Computed values

Calculations on the gas-phase protolysis Si(CH3)3(NH2) + NH3 → Si(CH3)2(NH2)2 + CH4 with transition-state theory with Eckart tunneling on r²SCAN-D4//ωB97X-D3(BJ) (remark: the same calculation in ωB97M-V missed its lab check on rates) yield a log10(k_∞/cm³ molecule⁻¹ s⁻¹) at 100 °C of -39.6, a log10(k_∞/cm³ molecule⁻¹ s⁻¹) at 200 °C of -34.2, a log10(k_∞/cm³ molecule⁻¹ s⁻¹) at 300 °C of -30.6 and a log10(k_∞/cm³ molecule⁻¹ s⁻¹) at 400 °C of -28.1. Calculations on Ti_C at the 90° Shockley partial in C (carbon) in Fd-3m (Burgers vector 1/6⟨112⟩, line along ⟨110⟩, glide plane (111), core structure: glide set, with the double-period reconstruction, one defect per 10.1 Å of line) with HSE06 on r²SCAN geometries (remark: the same calculation in r2SCAN missed its lab check in Si) yield an E_b to the dislocation (E_b > 0 attractive), E_F − E_VBM = 0.01 eV of 4.07 eV and an E_b to the dislocation (E_b > 0 attractive), E_F − E_VBM = 4.81 eV of 6.38 eV. Calculations on a 4-atom Re cluster on Ta(110) (lowest form found, unreacted with the surface) with RPBE (remark: the same calculation in r2SCAN+rVV10 missed its lab check) yield an energy released per atom when isolated adatoms aggregate into the cluster (positive if exothermic) of 0.07 eV, an E_(N−1) + E_1 − E_N (adsorbed clusters and isolated adatom) of 0.20 eV, an E_form per atom (vs. bulk metal) of 0.67 eV, an E_bind per atom, free-atom reference (positive = stable) of 6.38 eV and a ΔE of fission into supported clusters of size 2 and 2 of 0.62 eV. With r²SCAN on r²SCAN+rVV10 geometries, we obtain for an O atom (in C10H14IrO4; bonded to C and Ir, and to Hf of the surface) of the adsorbed product of the step O-H* + Ir(acac)3 → O-Ir(acac)2* + Hacac on hydroxyl-covered monoclinic HfO2(-111) with OH densities of 2.3 nm⁻² (terminal) and 2.3 nm⁻² (bridging) (coverage 0.76 per nm²) (remark: the product may have lower forms) a ground-state Bader charge of O of -1.18 e, a final-state Bader charge of O, including the core-hole charge of -0.74 e and a change in adsorbate Bader electron population from the ground state to the core-hole state (overestimates electron transfer) of 0.18. With RPBE//r²SCAN+rVV10, we obtain for the etch reaction LaCl3(s) + 3 H(Me2amd)(g) → La(Me2amd)3(g) + 3 HCl(g) (Me2amd = N,N'-dimethylacetamidinate) of bulk LaCl3 in P63/m (remark: only r2SCAN+rVV10 has a lab check's verdict) a ΔE_rxn per atom removed (overall reaction) of 3.52 eV. Calculations on Ta_i diffusion in Mo2C (dimolybdenum carbide) in Pbcn (axes a < c < b) with RPBE on r²SCAN geometries (remark: not checked against measurements) yield a migration energy for three-dimensional diffusion of 1.80 eV, a formation energy of the highest transition state for Ta migration, referenced to bulk Ta of 6.78 eV, an E_int − E_min, with E_int for the true interstitial and E_min for the lowest-energy form, on a host site of 0.84 eV and an activation energy for migration as a true interstitial, with no stop on a host atom's site of 0.97 eV. With DFT-HSE06, we obtain for an Al-on-Y substitution (AlY) in cubic yttrium oxide in Ia-3 (charge +1, spin 1/2, on the Y site with 6 O at a mean 2.28 Å, about C1 symmetry, nucleus: O with 3 Y at 2.23 to 2.34 Å, with the most spin) a principal component of A(¹⁷O) with the smallest absolute value of 77.2 MHz, a ¹⁷O A-tensor eigenvalue of intermediate magnitude of 78.6 MHz, a ¹⁷O A-tensor eigenvalue of largest magnitude of -282 MHz and an A_iso^core(¹⁷O) of 102 MHz. Calculations on the second transition state in the aqueous cleavage of the Si-O bond of Si(OSiH3)2(O⁻)-OSiH3 (a cluster model of SiO2 in an alkali) by acid hydrolysis with H3O⁺ (3 further explicit waters, etchant at 1 mol/L, associative path; at this point: H transfer) with ωB97M-V/SMD//B3LYP-D4 yield a Wiberg bond index of the Si–O bond to the leaving group of 0.54, a q_IAO(central Si) of 1.87 e and a net atomic charge of the leaving O from IAO population analysis of -1.01 e. Calculations on an O atom (of a hydroxyl; neighbours Zn at 2.05 Å (which has 4 O), Ga at 2.08 Å (5 O), Zn at 2.15 Å (4 O); H at 0.978 Å; 0.98 Å from the defect) at interstitial H (charge +1; as a hydroxyl; nearest metals Zn at 2.4 Å, Ga at 2.4 Å, Zn at 2.4 Å, Ga at 2.6 Å and Zn at 3.0 Å) in amorphous Ga-Zn oxide (Ga:Zn = 1:1) with HSE06 ΔSCF on r²SCAN geometries (remark: a learned potential made the glass; without the cell's charged background, about 0.2 eV higher per unit of positive charge) yield an O 1s core-level shift (CLS) from the mean O binding energy in the pristine film of 1.60 eV. With r²SCAN on HSE06 geometries, we obtain for W on Ga's site in InGaZnO4 in P2/m (Ga and Zn ordered in rows, charge +1, spin 1, about Cs symmetry, nucleus: Ga with 4 O at 1.88 to 1.90 Å, 3.19 Å from the atom with the most spin) (remark: the isotropic part lacks core polarization; in a test radical the isotropic part was over 25% off the all-electron value) an isotropic hyperfine parameter a(⁶⁹Ga) of 172 MHz and a dipolar hyperfine coupling T(⁶⁹Ga) (A∥ = A_iso + 2T) of 2.10 MHz. With BEEF-vdW + harmonic transition-state theory on rescaled rev-vdW-DF2 geometries and vibrations, we obtain for outward transport of fluorine atoms at the NiAl (100) facet terminated by aluminum (1.5 F atoms/nm², from its most stable site up to 2.15 Å deep to that on the surface) (remark: not checked against measurements) a base-10 logarithm of the rate constant in s⁻¹ at 200 °C of 7.2, a base-10 logarithm of the rate constant in s⁻¹ at 300 °C of 8.2 and a base-10 logarithm of the rate constant in s⁻¹ at 400 °C of 8.9. Calculations on SiH3SiHSiH3* on C6H6-precovered Si-terminated t-MoSi2(112) (1.8 C6H6 per nm²) (1.65 nm² cell) with r²SCAN+rVV10//rev-vdW-DF2 (remark: the same calculation in rev-vdW-DF2 missed its lab check on clean surfaces; the clean surface's cell may differ in width) yield a change in adsorption energy relative to the clean surface (positive = weaker binding) of 0.20 eV. With RPBE, we obtain for a single Rh adatom at a densely packed step edge of Nb(110) (remark: the slab's magnetism may be an artefact) an adatom energy at the step bottom relative to the terrace of -0.483 eV. With DFT-r2SCAN, we obtain for Be_i diffusion in NiSi (nickel monosilicide) in Pnma (axes b < a < c) a Bader atomic charge of beryllium in the transition-state configuration of 1.55 e, a magnetic moment of Be at the transition state of 0 μ_B, a relaxation volume at the saddle point of 11.3 Å³, a minimum Be-Ni distance at the transition state of 2.05 Å and a minimum Be-Si distance at the transition state of 2.12 Å. With HSE06 ΔSCF on r²SCAN+rVV10 geometries, we obtain for an F atom (bonded to Si of the surface; 2.0 Å below the adsorbate-free surface's top heavy atom) of reacted SF4 (split into F2S (with no bond to the surface) and 2 × F (on Si)) on Cl-covered Si(100)-p(2×1) with all dimers doubly occupied (one Cl per dimer Si) (coverage 0.85 per nm²) (remark: its lab check passed, but had no case like this; other products may be lower) a F 1s binding energy (referenced to the vacuum level of the adsorbate-free surface, calibrated to one measured line) of 691.05 eV. Calculations on SiFCH3* → SiCH3* + F* on the Si-terminated Mo5Si3(110) surface with r²SCAN+rVV10//rev-vdW-DF2 (remark: not checked against measurements) yield a reaction energy relative to isolated adsorbed species, without coadsorbate interactions of 0.26 eV. With DFT-r2SCAN, we obtain for BAs (boron arsenide) in F-43m (under a constant hydrostatic pressure of 4 GPa, in shear on (111) along [11-2], other stresses relaxed, stress and strain counted from the hydrostatic state) a normal strain ε_n across the shear plane at γ = 21% of 0.8 %, a normal strain ε_n across the shear plane at γ = 24.5% of 0.9 %, a normal strain ε_n across the shear plane at γ = 28% of 0.9 %, a normal strain ε_n across the shear plane at γ = 31.5% of 0.9 %, a normal strain ε_n across the shear plane at γ = 35% of 0.9 % and a normal strain ε_n across the shear plane at γ = 38.5% of 0.9 %. Calculations on the reaction SiH2I2* → SiHI2* + H* on Ni-terminated δ-Ni2Si(100) (axes b < a < c) precovered with 13.4 Si per nm² (1.05 nm² cell) with rev-vdW-DF2 (remark: the surface itself rearranges) yield a Si-H bond length in the transition state (breaking bond) of 1.70 Å, an absolute value of the transition-state imaginary frequency, frozen slab of 218 1/cm, a net Bader charge of the adsorbate at the transition state of -0.29 e and a ZPE correction to the forward barrier of -0.11 eV. With transition-state theory with Eckart tunneling on CCSD(T)//ωB97X-D3(BJ), we obtain for the homogeneous gas-phase protolytic reaction between Ti(CH3O)2Cl2 and CH3OH producing Ti(CH3O)3Cl and HCl (remark: the same calculation in ωB97M-V missed its lab check on rates; its basis overbinds saddles with such heavy atoms, so the barrier is probably too low) a log10(k_∞/cm³ molecule⁻¹ s⁻¹) at 100 °C of -16.2, a log10(k_∞/cm³ molecule⁻¹ s⁻¹) at 200 °C of -15.9, a log10(k_∞/cm³ molecule⁻¹ s⁻¹) at 300 °C of -15.6 and a log10(k_∞/cm³ molecule⁻¹ s⁻¹) at 400 °C of -15.4. With DFT-r2SCAN, we obtain for an O vacancy near the interface of SiO2 on the polar faces of GaN (1.1 Å into the amorphous SiO2 from interface 2, the N face, (000-1), of GaN against SiO2, total charge 0, reaction: Si-Si + H2O → Si-OH + H-Si) (remark: one path at one site in one model; an end point may not be fully relaxed; not checked against measurements) an initial-state energy on the reaction path, measured from the bare neutral site and isolated H2O of -0.36 eV and an apparent reaction barrier measured from the isolated neutral site and gaseous H2O of 1.64 eV. Calculations on a Sb-on-N substitution (SbN) in w-aluminum nitride (charge +1, spin 1/2, about C3v symmetry, nucleus: Al with 4 N at 1.85 to 1.95 Å and 1 Al at 2.61 Å, 4.73 Å from the atom with the most spin, mean of 3 alike) with r²SCAN on HSE06 geometries (remark: the isotropic part lacks core polarization) yield a ²⁷Al Fermi contact coupling A_iso of 9.40 MHz and a b(²⁷Al) = (A_∥ − A_iso)/2 of 1.70 MHz. Calculations on Ti-site K in amorphous TiB2 (mean over sites) with DFT-r2SCAN (remark: not checked against measurements; a learned potential made the glass) yield an E_sub with μ_K and μ_Ti set to the bulk elements of 6.33 eV. Calculations on initially bare α-Al2O3(1-102), after adsorbing 1.6 HBr per nm² (1.22 nm² cell) with r²SCAN+rVV10 (remark: from a provisional projection) yield an average Br–Al ICOHP of added Br bonded to 1 Al of -5.61 eV and a ⟨ICOBI⟩(Br–Al), added Br, CN_Al = 1 of 0.68. With ωB97M-V//r²SCAN+rVV10, we obtain for SiH3(NMe2) adsorbed on 4H-SiC(000-1), with one H on each top C atom (coverage 1.02 per nm², intact) (remark: not checked against measurements) an E_ads (negative for stable adsorption) of -0.48 eV.